First-principles data

According to HSE06, an O vacancy near the interface of amorphous ZrO2 on amorphous SiO2 (5.7 Å into the amorphous ZrO2 from interface 2, at a site bonded to 3 Zr) (remark: one site in one model; this method missed its lab check) has an A_iso(91Zr) of the atom with the highest spin population, q = +1 of -211.8 MHz.